Calculated properties

- SnSi5C6 (Pmm2): GGA-PBEsol electron band mass 0.29 mₑ
- CsMgAgTe2 (I-4m2): TASK electron band mass 0.27 mₑ
- TiSiC2 (P-4m2): SCAN electron band mass 0.52 mₑ
- Sr6As3ICl2 (C2/m): PBEsol+D3(BJ) (remark: doubtful) electron band mass 0.24 mₑ